hybrid DFT (HSE06) predicts that the W interstitial (Wᵢ) in monoclinic hafnium dioxide [P2₁/c] (ground-state configuration in each charge state) (remark: not checked against measurements) has a minimum eigenvalue of the elastic dipole tensor P(q = +2), electron chemical potential at the VBM (positive for a defect that expands the host) of 8.8 eV, a middle eigenvalue of the elastic dipole tensor, charge state +2, E_F at the valence band maximum (positive for lattice expansion) of 21.8 eV and an elastic dipole tensor, max. principal value (q = +2, E_F at VBM, > 0 for expansion) of 22.8 eV.